Calculated properties

| crystal | symmetry | case | functional | theoretical electronic band gap [eV] | measured |
|---|---|---|---|---|---|
| orthorhombic TaRuSi (tantalum ruthenium silicide) | Ima2 | +2% biaxial strain in the (001) plane | rev-vdW-DF2 | 0.00 | unstrained TaRuSi (oI36, Ima2): band gap = 0 eV (a metal, no gap) |